{"formula": "rhombohedral Ca6N2Se3", "sg": "R-3c, No. 167", "case": "at T = 300 K", "xc": "DFT-r2SCAN", "single-grain lattice thermal conductivity κl (a axis, 100 nm grain) [W/m·K]": 1.6, "b-axis κph within one 100 nm crystallite [W/m·K]": 1.6, "κL along c in a single 100 nm grain [W/m·K]": 3.0}
{"formula": "orthorhombic BaTe2O6", "sg": "Cmcm, No. 63", "case": "at T = 600 K", "xc": "DFT-r2SCAN", "single-grain lattice thermal conductivity κl (a axis, 100 nm grain) [W/m·K]": 1.6, "b-axis κph within one 100 nm crystallite [W/m·K]": 0.46, "κL along c in a single 100 nm grain [W/m·K]": 1.4}
{"formula": "BaCaV2O7", "sg": "Pnma", "case": "at 300 K", "xc": "DFT-r2SCAN", "single-grain lattice thermal conductivity κl (a axis, 100 nm grain) [W/m·K]": 0.67, "b-axis κph within one 100 nm crystallite [W/m·K]": 0.98, "κL along c in a single 100 nm grain [W/m·K]": 0.78}
{"formula": "angelellite (Fe4O3(AsO4)2)", "case": "at T = 600 K", "xc": "r2SCAN+U", "single-grain lattice thermal conductivity κl (a axis, 100 nm grain) [W/m·K]": 2.8, "b-axis κph within one 100 nm crystallite [W/m·K]": 3.1, "κL along c in a single 100 nm grain [W/m·K]": 2.3}